Formula & Space group & Functional & Result \\
\hline
Ti3Nb2Pd & P4/mmm & DFT (r2SCAN) & mean Bader basin volume (Ti) 11.9 Å³; mean Bader basin volume (Nb) 21.6 Å³; mean Bader basin volume (Pd) 22.0 Å³ \\
CsCuHgSe$_2$ & Cmme & r²SCAN+rVV10 & energy above hull 54 meV/atom; cohesive energy 2.83 eV/atom; density 6.32 g/cm³; formation energy with spin-orbit coupling -0.626 eV/atom \\